Computed values

At the DFT-r2SCAN level, tetragonal Mn-Co-Sn compound Mn3Co4Sn (No. 123) shows a formation energy of -0.10 eV per atom. At the DFT-r2SCAN level, orthorhombic LuVAsO (No. 51) shows a formation energy of -1.93 eV per atom. According to rVV10, triclinic C4H9NO2Se (No. 2) has a formation energy of -0.40 eV per atom. At the rVV10 level, hexagonal Mn4AlC2As (No. 187) (moments aligned ferromagnetically) (remark: doubtful: it includes the strain energy of another functional's geometry) shows a formation energy of -0.07 eV per atom.